DFT results

Q: What does optPBE-vdW give for Pt5Ni3Si4 (I-42m, #121) (I-42m ordered phase, 75% dissimilar pairs)?
A: The calculated electronic band gap is 0.0 eV.

Q: What does HSE06 give for Mo5Ti3 (P4/mmm, #123) (+2.4% (110) biaxial strain, out-of-plane dimension fixed)?
A: The calculated electronic band gap is 0.0 eV.